rev-vdW-DF2 predicts that a subsurface P interstitial in IrAl(110) (Al/Ir termination) (2.0 P atoms/nm², lowest-energy site 2.15–4.3 Å below the surface) (remark: a whole plane shifted sideways, so it may depend on the slab's size; metastable, as a structure with a displaced host atom lies lower) has a vibrational frequency of P in the fixed host (lowest of three modes) of 319 cm⁻¹, a vibrational frequency of P in the fixed host (middle of three modes) of 351 cm⁻¹ and a vibrational frequency of P in the fixed host (highest of three modes) of 489 cm⁻¹.